La6Au3Cd2Cu10Sn9 (C2), middle impurity pair; HSE06; N(E) within ~0.4 eV of E_F: 0.335 states/eV per atom